{"compound": "alpha-quartz GeO2", "space_group": "P3121", "system": "Li on Ge's site", "method": "HSE", "d_min(Li–O), q = 0 [Å]": 1.86, "Li off-site displacement, q = 0 [Å]": 1.29, "d_min(Li–O), q = -1 [Å]": 1.81, "Li off-site displacement, q = -1 [Å]": 1.05, "d_min(Li–O), q = -2 [Å]": 1.80, "Li off-site displacement, q = -2 [Å]": 0.44}
{"compound": "tetragonal PbTiO3", "space_group": "P4mm", "system": "Li on Pb's site", "method": "HSE", "d_min(Li–O), q = -1 [Å]": 2.01, "Li off-site displacement, q = -1 [Å]": 0.96}